{"compound": "bare rutile TiO2(110)", "system": "reaction Ti(Me2amd)2* + H(Me2amd)(g) → Ti(Me2amd)3* + H* (on O) (Me2amd = N,N'-dimethylacetamidinate) at a top Ti atom (originally bonded to 5 O), 1.15 nm² cell", "method": "rev-vdW-DF2//r2SCAN+rVV10", "remark": "not checked against measurements; a state may be metastable; crowded by its periodic images; sensitive to the slab's thickness", "reaction energy of ligand uptake [eV]": 0.63}
{"compound": "extra Ag atom in methyl-doped organosilicate glass (SiCOH) at one CH3 to three Si", "system": "charge 0, mean over cells", "method": "PBEsol on r2SCAN geometries", "remark": "not checked against measurements; the glass is a bond-switching model; a lower path may be missing", "Em (10 Å, from lowest-energy site) [eV]": 0.33}
{"compound": "wurtzite ZnO", "system": "S_O–Li_Zn pair, in its lowest form at each charge", "method": "HSE06", "remark": "not checked against measurements", "formation enthalpy change ΔHf of the defect (q = +1, EF = E_VBM) at -1.5% hydrostatic volumetric strain [meV]": 151, "formation enthalpy change ΔHf of the defect (q = +1, EF = E_VBM) at +1.5% hydrostatic volumetric strain [meV]": -159, "change in defect formation energy at -2% biaxial strain in the (001) plane for charge state +1, with the Fermi level at the VBM [meV]": 264, "change in defect formation energy at +2% biaxial strain in the (001) plane for charge state +1, with the Fermi level at the VBM [meV]": -313, "E_form(ε = -1%) − E_form(ε = 0), uniaxial σ ∥ [100], q = +1, EF = EV, lowest-energy orientation [meV]": 52, "E_form(ε = +1%) − E_form(ε = 0), uniaxial σ ∥ [100], q = +1, EF = EV, lowest-energy orientation [meV]": -35}
{"compound": "monoclinic Ga2O3", "system": "Si_Ga–Be_Ga pair, charge +1, spin 1/2, on the Ga site with 4 O at a mean 1.84 Å and the Ga site with 4 O at a mean 1.84 Å, about Cs symmetry, nucleus: Be with 3 O at 1.60 to 1.64 Å, part of the defect, 2.04 Å from the atom with the most spin", "method": "PBEsol on HSE06 geometries", "A_iso(⁹Be) [MHz]": 1.93, "⁹Be anisotropic hyperfine parameter b (A∥ = a + 2b) [MHz]": -0.56, "e²qQ/h (⁹Be) [MHz]": 1.29, "atomic spin population (Voronoi partitioning) [electrons]": -0.007}
{"compound": "GaN(10-10) with one NH2 on each surface Ga atom and one H on each surface N atom", "system": "O atom (bonded to N and Ga of the surface; accepting an H bond from N) of reacted atomic O (turned into H2NO (with NH2 from the slab, on Ga)), coverage 1.01 per nm²", "method": "r2SCAN ΔSCF on r2SCAN+rVV10 geometries", "remark": "its lab check passed, but had no case like this; other products may be lower", "binding energy Eb of the oxygen 1s level with respect to the vacuum level of the surface without adsorbates (calibrated to one measured line) [eV]": 535.73}
{"compound": "amorphous SiO2 with 4.1 OH per nm²", "system": "gain peak (mostly the symmetric C-H stretch of CH2 bonded to C and N) in the infrared difference spectrum (after less before, reacting groups only, field normal to the surface, 20 cm-1 line width) of the step O-H* + SiMe3(NEt2) → O-SiMe2(NEt2)* + CH4, 1.5 nm² cell", "method": "r2SCAN+rVV10", "remark": "not checked against measurements; one small patch, and a learned potential made the glass; the product may have lower forms", "IR intensity increase ΔI per cell, as one line of the same peak height [km/mol]": 18}
{"compound": "AlMo3", "space_group": "Pm-3n, cubic", "system": "Cd diffusing by the vacancy mechanism, on Mo's site, paired with a vacancy of Mo", "method": "PBEsol on r2SCAN geometries", "remark": "not checked against measurements; an upper bound; activation energies built on it missed their lab check", "diffusion barrier along [010] [eV]": 3.97, "upper bound on the migration barrier for three-dimensional diffusion [eV]": 4.43, "highest transition-state energy among the impurity hops, referenced to the ground-state impurity–vacancy complex [eV]": 2.59}
{"compound": "amorphous Ga-Zn-O with Ga:Zn = 1:5", "system": "O atom (bonded to 3 Zn; to 1 Ga and 3 Zn without the defect; 1.99 Å from the defect) at an O vacancy (charge +2; the missing O was bonded to 1 Ga and 2 Zn; nearest metals Zn at 1.8 Å, Zn at 1.8 Å, Ga at 2.9 Å, Zn at 3.1 Å and Zn at 3.5 Å)", "method": "HSE06 on r2SCAN geometries", "remark": "such values missed their lab check; a learned potential made the glass", "C_Q(¹⁷O) [MHz]": 3.84}
{"compound": "Re", "space_group": "P63/mmc, hexagonal", "system": "free-standing [0001] nanowire (d = 0.65 nm), 10 atoms per repeat", "method": "r²SCAN", "remark": "this method missed its lab check on elements' work functions", "electron work function [eV]": 4.30}
{"compound": "amorphous In-Ga-O with In:Ga = 1:5", "system": "Ga atom (bonded to 4 O at 1.83 to 1.86 Å), defect-free, quenched sample 7", "method": "LAK on r2SCAN geometries", "remark": "such values missed their lab check; a learned potential made the glass", "gallium-71 quadrupolar coupling C_Q [MHz]": 16.7}
{"compound": "amorphous In-Ga oxide (In:Ga = 1:1)", "system": "In atom (bonded to 5 O; 3.96 Å from the defect) at interstitial H (charge -1; as H on metal; nearest metals In at 1.8 Å, Ga at 2.9 Å, Ga at 3.0 Å, Ga at 3.2 Å and Ga at 3.3 Å)", "method": "LAK on r2SCAN geometries", "remark": "such values missed their lab check, which had only other elements; a learned potential made the glass; usually not the lowest form at this charge", "C_Q (e²qQ/h) of ¹¹⁵In [MHz]": 301}
{"compound": "Be/Ge co-doped zinc-blende AlN (12.5% Be and 12.5% Ge, as fractions of cation sites)", "system": "stress-free, one quasi-random Al36Be6Ge6N48 cell", "method": "LDA", "remark": "not checked against measurements", "cell length a [angstrom]": 4.304}